the thorium osmium antimonide ThOs4Sb12 [No. 204] was studied in r²SCAN, where its magnetization M equals 0.00 μB per atom. Within r²SCAN, the vanadium beryllium carbide VBe2C2 [No. 164] is found to have a magnetization M of 0.00 μB per atom. the Y-Au-Sn compound Y2Au2Sn [No. 136] was studied in r²SCAN, where its magnetization M equals 0.00 μB per atom. Within r²SCAN, the lithium lanthanum platinum oxide LiLaPt2O6 [No. 31] is found to have a magnetization M of 0.00 μB per atom. the barium neodymium fluoride Ba3Nd2F12 [No. 174] was studied in DFT-LDA (remark: 4f moments left out), where its magnetization M equals 0.00 μB per atom. Within r²SCAN, Sc2NbC2Se [P-3m1] is found to have a magnetization M of 0.00 μB per atom. Within r²SCAN, AgGe2P3 [Cmc21] is found to have a magnetization M of 0.00 μB per atom. MgZnP2S6 [No. 163] was studied in HSE06+D3, where its magnetization M equals 0.00 μB per atom. LiNbO2F2 [No. 7] was studied in r²SCANh, where its magnetization M equals 0.00 μB per atom. Within r²SCAN, the Mg-Rh-Tl compound Mg5Rh6Tl [No. 71] is found to have a magnetization M of 0.00 μB per atom. Within r²SCAN+rVV10, RbBaTiNbO6 [No. 99] is found to have a magnetization M of 0.00 μB per atom. the strontium mercury silicide Sr4HgSi [No. 31] was studied in r²SCAN, where its magnetization M equals 0.00 μB per atom. Within r²SCANh, RhVO4 [Pnc2] is found to have a magnetization M of 0.00 μB per atom. In3SeS3 [No. 160] was studied in r²SCAN+rVV10, where its magnetization M equals 0.00 μB per atom. Within r²SCAN, CaTm5MgS8 [Immm] (remark: 4f moments left out) is found to have a magnetization M of 0.00 μB per atom. Ge2O3F2 [No. 15] was studied in r²SCAN, where its magnetization M equals 0.00 μB per atom.